Crystal	Symmetry	System	Theory	Computed energy gap [eV]
In6N3PAs2	P31m	(10-10) surface, 5.8 Å film	DFT-LDA	0.36
Lu2 O4 S3 Y2	Amm2	-	r²SCAN	2.40